Computed values

1. amorphous In-Ga-Zn-O (In:Ga:Zn = 2:2:1), Ga atom (bonded to 4 O; 2.62 Å from the defect) at interstitial H (charge -1; as H on metal; nearest metals In at 1.7 Å, Ga at 2.5 Å, Ga at 2.6 Å, Ga at 3.3 Å and Ga at 3.3 Å): LAK on r2SCAN geometries (remark: such values missed their lab check; a learned potential made the glass; the structure isn't a minimum in HSE06; usually not the lowest form at this charge) ⁷¹Ga NMR quadrupolar coupling parameter C_Q 34.9 MHz
2. amorphous indium gallium oxide with an atomic In:Ga ratio of 3:1, Ga atom (neighbours O at 1.81, 1.82, 1.83 and 1.93 Å; nearest metal Ga at 3.05 Å; 2.53 Å from the defect) at interstitial H (charge +1; as a hydroxyl; nearest metals Ga at 2.5 Å, In at 2.7 Å, Ga at 2.9 Å, Ga at 3.2 Å and In at 3.2 Å): LAK on r2SCAN geometries (remark: such values missed their lab check; a learned potential made the glass; the sign means little, as η is near 1) ⁷¹Ga NMR quadrupolar coupling parameter C_Q -14.3 MHz, EFG tensor asymmetry 0.97
3. amorphous In-Ga-Zn-O (In:Ga:Zn = 10:1:1), Ga atom (bonded to 4 O; 2.62 Å from the defect) at interstitial H (charge +1; as a hydroxyl; nearest metals Zn at 2.4 Å, In at 2.6 Å, Ga at 2.6 Å, In at 2.7 Å and In at 2.8 Å): LAK on r2SCAN geometries (remark: such values missed their lab check; a learned potential made the glass) ⁷¹Ga NMR quadrupolar coupling parameter C_Q 11.8 MHz
4. non-crystalline InGaZnO4, Ga atom (bonded to 5 O; 3.86 Å from the defect) at an O vacancy holding one H (charge +1; as H on metal; the missing O was bonded to 1 In, 1 Ga and 1 Zn; nearest metals In at 1.9 Å, Ga at 2.3 Å, Zn at 2.4 Å, In at 2.8 Å and In at 3.4 Å): r²SCAN (remark: such values missed their lab check; a learned potential made the glass) ⁷¹Ga NMR quadrupolar coupling parameter C_Q -20.7 MHz, EFG tensor asymmetry 0.88
5. amorphous indium gallium oxide with an atomic In:Ga ratio of 1:2, Ga atom (bonded to 5 O; to 4 O without the defect; 3.76 Å from the defect) at an O vacancy (charge 0; the missing O was bonded to 1 In and 3 Ga; nearest metals In at 1.8 Å, Ga at 1.9 Å, Ga at 2.3 Å, Ga at 2.3 Å and Ga at 3.2 Å): r²SCAN (remark: such values missed their lab check; a learned potential made the glass) ⁷¹Ga NMR quadrupolar coupling parameter C_Q -8.9 MHz, EFG tensor asymmetry 0.23
6. non-crystalline Ga2O3, Ga atom (bonded to 4 O; 3.90 Å from the defect) at interstitial H (charge -1; as a hydroxyl; nearest metals Ga at 2.4 Å, Ga at 2.5 Å, Ga at 2.5 Å, Ga at 2.6 Å and Ga at 2.9 Å): HSE06 on r2SCAN geometries (remark: such values missed their lab check; a learned potential made the glass; metals trap two of the electrons, and in HSE06 such forms are almost never as stable as charge +1) ⁷¹Ga NMR quadrupolar coupling parameter C_Q 33.5 MHz
7. amorphous gallium zinc oxide with an atomic Ga:Zn ratio of 1:1, Ga atom (bonded to 4 O; 3.51 Å from the defect) at an O vacancy holding two H (charge 0; as two H on metals; the missing O was bonded to 2 Ga and 1 Zn; nearest metals Ga at 1.8 Å, Zn at 1.9 Å, Ga at 2.2 Å, Zn at 3.2 Å and Ga at 3.2 Å): HSE06 on r2SCAN geometries (remark: such values missed their lab check; a learned potential made the glass) ⁷¹Ga NMR quadrupolar coupling parameter C_Q -10.3 MHz
8. amorphous In-Ga-Zn-O (In:Ga:Zn = 2:1:1), Ga atom (bonded to 5 O; 3.95 Å from the defect) at an O vacancy holding two H (charge +2; as one H on metal and a hydroxyl; the missing O was bonded to 3 In and 1 Zn; nearest metals Zn at 1.8 Å, In at 2.1 Å, In at 2.4 Å, In at 2.4 Å and Ga at 3.8 Å): HSE06 on r2SCAN geometries (remark: such values missed their lab check; a learned potential made the glass) ⁷¹Ga NMR quadrupolar coupling parameter C_Q 19.3 MHz
9. amorphous In-Ga-Zn oxide (In:Ga:Zn = 1:1:4), Ga atom (bonded to 4 O; 3.69 Å from the defect) at an O vacancy holding one H (charge -1; as H on metal; the missing O was bonded to 1 In, 1 Ga and 1 Zn; nearest metals Ga at 2.0 Å, In at 2.1 Å, Zn at 2.4 Å, In at 3.2 Å and Zn at 3.5 Å): LAK on r2SCAN geometries (remark: such values missed their lab check; a learned potential made the glass; it may ionize in a larger cell; metals trap two of the electrons, and in HSE06 such forms are almost never as stable as charge +1) ⁷¹Ga NMR quadrupolar coupling parameter C_Q 11.1 MHz
10. amorphous In-Ga-Zn oxide (In:Ga:Zn = 1:3:2), Ga atom (bonded to 4 O; 3.81 Å from the defect) at interstitial H (charge -1; as H on metal; nearest metals Ga at 1.6 Å, Ga at 2.5 Å, Zn at 2.8 Å, Zn at 2.9 Å and Zn at 3.4 Å): LAK on r2SCAN geometries (remark: such values missed their lab check; a learned potential made the glass; usually not the lowest form at this charge; includes a lasting rearrangement of the glass) ⁷¹Ga NMR quadrupolar coupling parameter C_Q -14.1 MHz
11. amorphous In-Ga-Zn-O (In:Ga:Zn = 1:4:1), Ga atom (bonded to 4 O; 3.90 Å from the defect) at interstitial H (charge -1; as a hydroxyl; nearest metals Ga at 2.4 Å, Ga at 2.5 Å, In at 2.6 Å, Ga at 2.7 Å and In at 2.9 Å): HSE06 on r2SCAN geometries (remark: such values missed their lab check; a learned potential made the glass; metals trap two of the electrons, and in HSE06 such forms are almost never as stable as charge +1; includes a lasting rearrangement of the glass) ⁷¹Ga NMR quadrupolar coupling parameter C_Q 22.2 MHz
12. amorphous In-Ga-Zn-O (In:Ga:Zn = 3:1:1), Ga atom (bonded to 4 O at 1.85 to 1.89 Å), pristine, quenched model 4: r2SCAN with semicore states (remark: such values missed their lab check; a learned potential made the glass) ⁷¹Ga NMR quadrupolar coupling parameter C_Q 29.9 MHz
13. amorphous indium gallium oxide with an atomic In:Ga ratio of 1:5, Ga atom (bonded to 4 O; 3.83 Å from the defect) at an O vacancy holding one H (charge +1; as H on metal; the missing O was bonded to 3 Ga; nearest metals Ga at 2.0 Å, Ga at 2.2 Å, Ga at 2.7 Å, Ga at 3.0 Å and Ga at 3.3 Å): r²SCAN (remark: such values missed their lab check; a learned potential made the glass; includes a lasting rearrangement of the glass) ⁷¹Ga NMR quadrupolar coupling parameter C_Q -19.1 MHz, EFG tensor asymmetry 0.20
14. amorphous In-Ga-Zn-O (In:Ga:Zn = 4:2:3), Ga atom (bonded to 4 O; 3.32 Å from the defect) at an O vacancy (charge 0; the missing O was bonded to 3 In and 1 Zn; nearest metals In at 1.9 Å, In at 2.2 Å, Zn at 2.3 Å, In at 2.3 Å and Zn at 3.2 Å): HSE06 on r2SCAN geometries (remark: such values missed their lab check; a learned potential made the glass; it may ionize in a larger cell) ⁷¹Ga NMR quadrupolar coupling parameter C_Q 18.4 MHz
15. amorphous In-Ga-Zn-O (In:Ga:Zn = 3:2:1), Ga atom (bonded to 5 O at 1.86 to 2.24 Å), pristine, quenched model 2: r²SCAN (remark: such values missed their lab check; a learned potential made the glass) ⁷¹Ga NMR quadrupolar coupling parameter C_Q 11.0 MHz, EFG tensor asymmetry 0.68
16. amorphous gallium zinc oxide with an atomic Ga:Zn ratio of 5:1, Ga atom (bonded to 4 O; to 5 O without the defect; 2.22 Å from the defect) at an O vacancy holding two H (charge +2; as one H on metal and a hydroxyl; the missing O was bonded to 3 Ga; nearest metals Ga at 1.8 Å, Ga at 1.9 Å, Ga at 2.2 Å, Ga at 3.4 Å and Ga at 3.7 Å): r²SCAN (remark: such values missed their lab check; a learned potential made the glass) ⁷¹Ga NMR quadrupolar coupling parameter C_Q 23.3 MHz, EFG tensor asymmetry 0.78
17. amorphous In-Ga-Zn-O (In:Ga:Zn = 1:3:6), Ga atom (bonded to 4 O; 2.81 Å from the defect) at an O vacancy (charge +2; the missing O was bonded to 1 In, 2 Ga and 1 Zn; nearest metals Zn at 2.3 Å, In at 2.6 Å, Ga at 2.8 Å, Ga at 2.9 Å and Ga at 3.1 Å): HSE06 on r2SCAN geometries (remark: such values missed their lab check; a learned potential made the glass) ⁷¹Ga NMR quadrupolar coupling parameter C_Q 25.6 MHz
18. amorphous In-Ga oxide (In:Ga = 1:1), Ga atom (bonded to 4 O; 3.04 Å from the defect) at an O vacancy (charge 0; the missing O was bonded to 2 In and 1 Ga; nearest metals In at 1.8 Å, In at 2.3 Å, Ga at 3.0 Å, Ga at 3.1 Å and Ga at 3.3 Å): LAK on r2SCAN geometries (remark: such values missed their lab check; a learned potential made the glass; the sign means little, as η is near 1) ⁷¹Ga NMR quadrupolar coupling parameter C_Q -12.6 MHz
19. amorphous In-Ga-Zn oxide (In:Ga:Zn = 4:1:1), Ga atom (bonded to 4 O; 2.67 Å from the defect) at interstitial H (charge -1; as a hydroxyl; nearest metals Zn at 2.2 Å, In at 2.4 Å, In at 2.6 Å, Ga at 2.7 Å and Zn at 3.2 Å): LAK on r2SCAN geometries (remark: such values missed their lab check; a learned potential made the glass; the structure isn't a minimum in HSE06; metals trap two of the electrons, and in HSE06 such forms are almost never as stable as charge +1; includes a lasting rearrangement of the glass) ⁷¹Ga NMR quadrupolar coupling parameter C_Q -12.5 MHz
20. amorphous Ga-Zn oxide (Ga:Zn = 2:1), Ga atom (bonded to 4 O; 3.48 Å from the defect) at an O vacancy (charge +2; the missing O was bonded to 3 Ga; nearest metals Ga at 2.0 Å, Ga at 2.2 Å, Ga at 2.4 Å, Zn at 3.1 Å and Ga at 3.1 Å): LAK on r2SCAN geometries (remark: such values missed their lab check; a learned potential made the glass) ⁷¹Ga NMR quadrupolar coupling parameter C_Q 16.7 MHz